First-principles data

Within PBE0-D3(BJ)/SMD//B3LYP-D4, the aqueous reaction H14F2Si10 (SMILES F[Si]1(F)[SiH]2[SiH2][SiH]3[SiH2][SiH]([SiH2]2)[SiH2][SiH]1[SiH2]3) + S(O)2(OH)(OOH) → H14F2OSi10 (SMILES F[Si]1(F)O[SiH]2[SiH2][SiH]3[SiH2][SiH]([SiH2]2)[SiH2][SiH]1[SiH2]3) + H2SO4 (in pure water, 1 M undissociated molecules, continuum solvation only) (remark: checked against only a few measurements) is found to have a G(products) − G(reactants) at 25 °C of -515.6 kJ/mol.

Within harmonic transition-state theory on rev-vdW-DF2, the splitting of surface-bound N2H4 into 2 surface-bound NH2 fragments on the (321) face of molybdenum already carrying 2.7 CH2CHCH2 per square nanometer (cell cross-section 1.11 nm^2) (remark: this method missed its lab check on clean surfaces' barriers; any barrier to entering the layer is left out) is found to have a base-10 logarithm of the reaction probability per incident gas molecule at 300 °C, if not blocked by the layer of 0.0.

P63mc 4H-SiC with 6.25% V occupancy of the Si sublattice (3.0×10²¹ cm⁻³) (periodic array of neutral dopants, site beside 4 C (quasi-cubic), at the undoped r2SCAN lattice, no spin-orbit coupling) was studied in LAK on r2SCAN geometries (remark: not checked against measurements), where its minority-channel V d-level centroid in the conduction band, E − E_VBM equals 3.72 eV, its lower edge of the minority-spin V d resonance in the conduction band relative to the valence band maximum equals 2.94 eV, its minority-spin V d CB-resonance top, E − E_VBM equals 5.95 eV, its occupancy of the minority-spin V d level in the conduction band equals 0.0 % and its V projection of the minority-spin V d-like band in the CB equals 67 %.

Dissolved Na in Nb4N3 (space group I4/mmm) (rich limits set by the pure elements or spontaneous vacancies, ignoring other compounds) was studied in PBEsol on r2SCAN geometries (remark: the same calculation in r2SCAN missed its lab check), where its activation energy for Nb-vacancy-mediated diffusion at equilibrium under Nb-rich conditions, referenced to the most stable site equals 5.74 eV and its Q (V_Nb mechanism, equilibrium, N-rich, from the most stable site) equals 3.70 eV.

Within PBEsol (partly with r2SCAN force constants) + T-matrix and Boltzmann transport, the point defect Re(C) in 3C-SiC (space group F-43m) (+1 charge state with 2 unpaired spins, rhenium displaced from the lattice site on relaxation, excluding scattering by free carriers) (remark: the same calculation in r2SCAN missed its lab check on dopants that give free carriers; the defect's scattering is probably a little low; leaves out scattering by the defect's spin or reorientation; from a small supercell, whose images affect the defect strongly) is found to have a concentration of defects at which the phonon thermal conductivity at 300 K falls by 10% of 1.1e+18 cm^-3 and a concentration of defects at which the phonon thermal conductivity at 300 K falls by 50% of 2.2e+19 cm^-3.

Within optB88-vdW//rev-vdW-DF2, Ir(chd)* → Ir(cyclo[CH2CHCHCHCHCH])* + H* on Ir(100) (chd: 1,3-cyclohexadiene) (remark: this method puts whole depositions too far uphill) is found to have a reaction energy with each species adsorbed separately of -0.35 eV.

A surface O atom (bonded to H and Si, and to La of the adsorbate; level with the adsorbate-free surface's top heavy atom) beside the adsorbed product of the step O-La(C5H5)2* + O3 → O-La(C5H5)(C5H5O3)* (earlier: LaCp3 binds at O-H and loses Cp as CpH) on α-cristobalite SiO2(101) slab with single (Q3) silanols at a coverage of 4.9 nm⁻² (coverage 0.61 × 10¹⁴ cm⁻²) was studied in HSE06 ΔSCF on r2SCAN+rVV10 geometries (remark: its lab check passed, but had no case like this; the product may have lower forms), where its binding energy Eb of the oxygen 1s level with respect to the vacuum level of the surface without adsorbates (calibrated to one measured line) equals 539.14 eV and its O 1s relative binding energy (substrate line set to zero) equals 1.19 eV.

Within r2SCAN+rVV10 + SOC, Mo on N's site in free-standing monolayer h-BN (remark: such values missed their lab check) is found to have a (+/0) donor level above the valence band of 0.35 eV, a position of the +1/0 defect transition level relative to E_vac of -5.69 eV, a (0/-) acceptor level above the valence band of 3.86 eV and a position of the 0/-1 defect transition level relative to E_vac of -2.18 eV.

Within DLPNO-CCSD(T)/CBS//B3LYP-D4 plus ωB97M-V/SMD solvation, the aqueous cleavage of the Al-P bond of AlCl2(H2O)-PH2 (a cluster model of AlP) by HCl (3 further explicit waters, etchant at 1 mol/L, its parts already together, a path on which the metal first binds the new group) (remark: this method missed its lab check; the metal has fewer neighbors than in many solids, so may react far more easily than its film; the metal may hold too few waters; ωB97M-V's barriers on metals are below measured ones) is found to have a Gibbs energy of activation at 25 °C taken as the largest increase from the reactants or any preceding minimum of 51.5 kJ/mol and a log10 of the pseudo-first-order Eyring rate constant per bond in s⁻¹ at 25 °C and 1 mol/L preassociated etchant of 3.8.

an additional palladium atom in the amorphous W4N matrix (relaxed from the largest voids, site-averaged) was studied in DFT-r2SCAN (remark: a learned potential made the glass), where its atoms-in-molecules (AIM) charge on Pd at the saddle of the easiest diffusion jump equals -0.77 e, its atomic volume of Pd from Bader analysis, saddle point of the easiest hop equals 16.9 Å^3, its m_Pd at the transition state (TS) of the lowest-barrier hop equals 0 μB and its distance between Pd and the closest neighboring atom at the saddle point of the lowest-barrier jump equals 2.36 Å.

SiH4(ads) → SiH3(ads) + H(ads) on WSi2(112) (tetragonal, Si termination, F precoverage 16.9 nm⁻²) (cell cross-section 1.24 nm^2) was studied in r2SCAN+rVV10//rev-vdW-DF2 (remark: the same calculation in rev-vdW-DF2 missed its lab check on clean surfaces' barriers; the surface itself rearranges; the layer rearranges into a lower form than its reference; the layer rearranges into a higher form than its reference, and a lower one may exist; the layer has a lower arrangement that the search missed; may include a further rebuilding of the surface), where its Ea,rev (from separately adsorbed products) equals 1.71 eV.

Within DFT-r2SCAN, a Zn atom (bonded to 3 O; to 4 O without the defect; 3.62 Å from the defect) at interstitial H (charge -1; as H on metal; nearest metals Zn at 1.8 Å, In at 1.9 Å, Ga at 2.9 Å, Zn at 2.9 Å and In at 3.1 Å) in amorphous multicomponent oxide with In, Ga and Zn cations in a mole ratio of 1:4:1 (remark: such values missed their lab check; a learned potential made the glass; usually not the lowest form at this charge) is found to have a C_Q(⁶⁷Zn) of -46.6 MHz and an asymmetry ηQ of the quadrupole coupling tensor of 0.62.

an interstitial Ca atom in amorphous hydrogenated silicon carbonitride, a-SiCN:H, containing 21 at.% H (total charge +2, EF halfway between the band edges, sample mean over cells with the metal at each cell's lowest-energy site) was studied in HSE06 on r2SCAN geometries (remark: not checked against measurements; the glass is a bond-switching model; the guest binds to a flaw of the glass in some cells; the glass settled further in some cells), where its solution energy relative to a free calcium atom equals -3.77 eV.

the reaction Hf(cyclo[C(CH2)CHCHCHCH])(MeCp)* → Hf(MeCp)* + cyclo[C(CH2)CHCHCHCH]* on Si-terminated HfSi(210) (axes b < c < a) was studied in rev-vdW-DF2, where its Hf-C separation at the saddle point for the dissociating bond equals 3.75 Å, its abs(ν_imag) at the TS, rigid slab equals 41 cm⁻¹, its net QTAIM charge on the adsorbate in the transition state equals -0.41 e and its ZPVE correction to the forward barrier height equals -0.02 eV.

C on O's site next to Nb on Hf's site in monoclinic HfO2 (space group P21/c) (charge -2, spin 1/2, on the O site with 4 Hf at a mean 2.20 Å, about C1 symmetry, nucleus: Hf with 6 O at 2.06 to 2.27 Å and 1 C at 2.20 Å, 3.43 Å from the atom with the most spin) was studied in PBEsol on HSE06 geometries, where its Voronoi spin population of the atom equals 0.018 electrons.

Cd diffusion by exchange with a vacancy in TaN (space group P-62m) (substitutional on the Ta site, paired with V_Ta) was studied in optB86b-vdW on r2SCAN geometries (remark: not checked against measurements; may not be converged with the cell's size), where its binding energy of the solute–vacancy pair (positive values mean binding) equals 0.17 eV.

Within HSE06-D3(BJ)//r2SCAN+rVV10, the reaction Ge2H6(g) → GeH3* + GeH3* (dissociative adsorption; GeH3 goes to the B atom and GeH3 to the Ge atom) at the two atoms of one dimer (bare Ge and bare B) on otherwise H-saturated Ge(001)(2×1) (periodic surface cell, 2.56 nm²) (remark: not checked against measurements; other bonds change too; the product isn't quite the equation's) is found to have a reaction energy relative to the separated reactants of -1.02 eV.

An ordered monolayer of the phosphonic acid C7H9O3P (R-PO(OH)2 → RPO3H* + H*, R = benzyl, H* on a surface anion) on TiO2 (anatase, (101) surface, no adsorbates) (areal density 3.45 nm⁻², 2-molecule supercell) was studied in rev-vdW-DF2 (remark: this kind of calculation missed its lab check; such tilts were far too large), where its mean tilt angle θ of the tails relative to the surface normal equals 32 deg.

A Ga atom (bonded to 4 O; 3.62 Å from the defect) at an O vacancy holding two H (charge +2; as one H on metal and a hydroxyl; the missing O was bonded to 2 Ga and 2 Zn; nearest metals Ga at 1.7 Å, Ga at 2.3 Å, Zn at 2.4 Å, Zn at 2.5 Å and Ga at 3.5 Å) in non-crystalline Ga-Zn oxide of metal composition Ga:Zn = 2:1 was studied in HSE06 on r2SCAN geometries (remark: such values missed their lab check; a learned potential made the glass), where its ⁷¹Ga NMR quadrupolar coupling parameter C_Q equals -14.8 MHz.

Within DFT-r2SCAN, an O atom (bonded to 3 In at 2.10 to 2.12 Å) in non-crystalline In-Zn oxide of metal composition In:Zn = 5:1 (non-defective cell, melt-quench realization 6) (remark: such values missed their lab check; a learned potential made the glass) is found to have a ¹⁷O quadrupole coupling C_Q (eQV_zz/h) of 4.86 MHz and an asymmetry ηQ of the quadrupole coupling tensor of 0.61.

an interstitial chlorine impurity just beneath the (10-11) face of ruthenium (energetically most favourable site 2.15–4.3 Å into the slab, at 1.5 Cl atoms per square nanometre) was studied in rev-vdW-DF2 (remark: metastable, as a structure with a displaced host atom lies over 1 eV lower), where its vertical offset of Cl above the highest atoms of the clean substrate equals -3.05 Å, its d_min(Cl–Ru) equals 2.17 Å and its Bader charge of the chlorine atom equals -0.56 e.

Cl-doped wurtzite CdS (P6₃mc) with Cl on 1.39% of the S sites (2.8×10²⁰ cm⁻³) (periodic impurity array (q = 0), undoped r2SCAN+rVV10 latt. params., w/o SOC) was studied in LAK on r2SCAN geometries (remark: the same calculation in HSE06 missed its lab check), where its optical effective mass for E ∥ c (pure host, rigid bands, equal electron count) equals 0.300 m_0 and its in-plane (⊥ c) electron optical mass for the rigid-band host at equal carrier concentration equals 0.325 m_0.

Within HSE06-D3(BJ)//r2SCAN+rVV10, the reaction GaBr2* + F* → Ga vacancy + GaFBr2(g) at a top Ga atom (originally bonded to 5 F) on GaF3(01-12) at its fivefold site (2.01 nm^2 surface supercell) (remark: not checked against measurements; a state may be metastable) is found to have an energy change on desorption of the etch product of 3.20 eV.

Within DFT-r2SCAN, an O vacancy holding one H (charge 0; as H on metal; the missing O was bonded to 2 Ga and 1 Zn; nearest metals Ga at 1.6 Å, Ga at 1.9 Å, Zn at 2.3 Å, Ga at 3.0 Å and Ga at 3.3 Å) in non-crystalline Ga-Zn oxide of metal composition Ga:Zn = 5:1 (remark: not checked against measurements; a learned potential made the glass; this form is never the stable one in HSE06) is found to have a standard deviation of the full EPR spectrum due to In, Ga and H hyperfine splittings of 60.6 mT, a root-mean-square width of the entire electron spin resonance spectrum arising from indium, gallium and hydrogen hyperfine interactions (neglecting the nucleus that broadens it most) of 23.4 mT and a spin participation ratio (as a fraction of a cell of about 170 atoms) of 0.049.

Within r2SCAN+rVV10 with HSE06 band edges, the point defect Sc(Ge) in ordered GeSe0.75S0.25 (space group P-1) (ordered-alloy host, defect on the 2i Wyckoff position with 1 S and 2 Se neighbours (mean distance 2.53 Å), growth extreme that favours the defect, μ_Sc − μ_Sc(elemental) = -4.65 eV, μ_Ge − μ_Ge(elemental) = 0 eV) (remark: not checked against measurements) is found to have a defect formation energy at the valence band maximum (q = +1) of 1.00 eV and a ΔHf (EF = E_VBM + Eg/2) of 1.73 eV.

Within DFT-r2SCAN, an O vacancy holding one H (charge 0; with one electron trapped on metals) in non-crystalline In-Zn oxide of metal composition In:Zn = 1:2 (remark: not checked against measurements; a learned potential made the glass; such forms are almost never the stable ones; most sites may ionize in a larger cell) is found to have a standard deviation of the full EPR spectrum due to In, Ga and H hyperfine coupling, averaged over 9 sites of 184.2 mT, a total In, Ga and H hyperfine broadening of the ESR signal (1σ), lowest of 9 sites of 6.8 mT, a SD of the complete ESR hyperfine pattern from In, Ga and H (maximum of 9 sites) of 548.3 mT and a site-to-site scatter (1σ, 9 sites) in the standard deviation of the entire EPR pattern arising from In, Ga and H hyperfine interactions of 173.1 mT.

An O atom (of a hydroxyl; neighbours Zn at 2.03 Å (which has 4 O), In at 2.17 Å (6 O), In at 2.40 Å (6 O); H at 1.000 Å; 1.0 Å from the defect) at two interstitial H from a split H2 (charge 0; as one H on metal and a hydroxyl; the metals nearest to either H are Zn at 1.6 Å, Zn at 2.4 Å, In at 2.5 Å, Zn at 2.6 Å and In at 2.7 Å) in non-crystalline In-Zn oxide of metal composition In:Zn = 2:1 was studied in LAK ΔSCF on r2SCAN geometries (remark: a learned potential made the glass), where its O 1s core-level binding energy shift relative to the O average in the defect-free film equals 1.86 eV.

A Ga atom (with a share of the trapped electrons; neighbours O at 1.86, 1.90, 2.04 and 2.17 Å; nearest metal In at 2.71 Å; 1.86 Å from the defect) at an O vacancy with one H 2.8 Å away (charge -1; as H on metal; the missing O was bonded to 2 In and 2 Ga; the metals nearest to the vacant site are In at 1.8 Å, Ga at 1.9 Å, In at 2.2 Å, Ga at 2.5 Å and Ga at 3.6 Å) in amorphous In-Ga oxide (In:Ga = 2:1) was studied in LAK on r2SCAN geometries (remark: such values missed their lab check; a learned potential made the glass; metals trap two of the electrons, and in HSE06 such forms are almost never as stable as charge +1; includes a lasting rearrangement of the glass), where its ⁷¹Ga NMR quadrupolar coupling parameter C_Q equals -19.5 MHz and its asymmetry ηQ of the quadrupole coupling tensor equals 0.77.

the gas-phase abstraction SiH3N(CH3)2 + O → SiH3N(CH2)(CH3) + OH was studied in ωB97M-V//ωB97X-D3(BJ), where its 298 K reaction enthalpy equals -48.5 kJ/mol, its reaction free energy ΔG at 100 °C and 1 bar equals -61.4 kJ/mol, its reaction free energy ΔG at 200 °C and 1 bar equals -65.1 kJ/mol, its reaction free energy ΔG at 300 °C and 1 bar equals -69.0 kJ/mol and its reaction free energy ΔG at 400 °C and 1 bar equals -73.0 kJ/mol.

the aqueous conversion of [Zr(C4H2O4)(OH)2(H2O)2] (distorted octahedral, singlet, ligand bound by 2 carboxyl O) to [Zr(C4H3O4)(OH)3(H2O)2] (octahedral, singlet, ligand bound by 1 carboxyl O, protonated at carboxyl O) (balanced by liquid water; ligand, in any protonation state: maleate) was studied in ωB97M-V/SMD//B3LYP-D4 with no outer waters (remark: not checked against measurements), where its Gibbs energy change under standard-state conditions at 25 °C equals 9.6 kJ/mol.

The point defect O(i) in periclase (MgO) (charge +1, C2h symmetry, local vibrational mode: the only one, mainly a stretch of O-O) was studied in RPBE at r2SCAN's lattice (remark: its lab check passed, but had no case like this), where its harmonic wavenumber ν̃ equals 1077 cm⁻¹.

An O atom (bonded to 2 In and 1 Ga; 2.86 Å from the defect) at an O vacancy (charge +2; the missing O was bonded to 2 In and 1 Ga; nearest metals Ga at 2.3 Å, In at 2.5 Å, In at 2.5 Å, Ga at 2.6 Å and In at 2.9 Å) in non-crystalline In-Ga oxide of metal composition In:Ga = 3:1 was studied in LAK on r2SCAN geometries (remark: such values missed their lab check; a learned potential made the glass), where its ¹⁷O quadrupole coupling C_Q (eQV_zz/h) equals 4.31 MHz.